DFT results

DFT (PBE) gives As substituting for Si in β-tin Si (space group I41/amd) (1 in 32) an electronic density of states near the Fermi level (within about 0.4 eV) of 0.381 states/eV per atom.
r2SCAN meta-GGA gives a substitutional C impurity at the N site in WMoN2 (space group P6_3/mmc) (substitution level 1/16) a cell parameter a of 2.843 angstrom, a c-axis length of 11.49 angstrom, a ⟨dNN⟩ (dopant site, 6-fold coordination) of 2.165 angstrom and a change in cell volume per atom of 0.197 %.
DFT (PBE) gives a substitutional Mg impurity at the In site (12-fold site) in In3Ga2 (space group I4/mmm) (substitution level 1/15) (remark: doubtful) an electronic density of states near the Fermi level (within about 0.4 eV) of 0.364 states/eV per atom.
DFT-LDA gives a sheet of ZrTaSnSe4S2 (remark: doubtful: it includes the strain energy of another functional's geometry) a ΔE_mix vs. isostructural 2D ZrTaSnS6 and 2D ZrTaSnSe6 of -3.315 meV atom⁻¹.